Computed values

| Compound | Case | Method | Remark | Reverse barrier [eV] |
|---|---|---|---|---|
| F-terminated Si(111) with one F per top-layer Si atom | etch step (*Si)3SiF + FNO(g) → (*Si)2SiF2 + *Si(NO) (FNO breaking the Si-Si back bond), 1.15 nm² cell | rev-vdW-DF2//r2SCAN+rVV10 | r2SCAN+rVV10 missed its lab check on barriers; a lower path may exist; a structure isn't fully relaxed; other bonds change too; the path was followed in a higher electronic state | 2.32 |